| Formula | Symmetry | Case | Theory | Strain energy [meV per atom] | Average in-plane normal stress (+ tensile, − compressive) [GPa] |
|---|---|---|---|---|---|
| RhAgCs2Cl6 | P-3m1 | -1% (10-10) biaxial strain | DFT-PBEsol | 0.424 | -0.236 |